Computed values

PET-OMat-S (machine-learned potential) predicts that InAl2NAs2 in Imm2 (remark: without LO-TO splitting) has a highest Γ-point phonon frequency of 697 cm^-1.
GFN1-xTB (tight binding) predicts that SnGe in P-6m2 (remark: without LO-TO splitting) has a highest Γ-point phonon frequency of 265 cm^-1.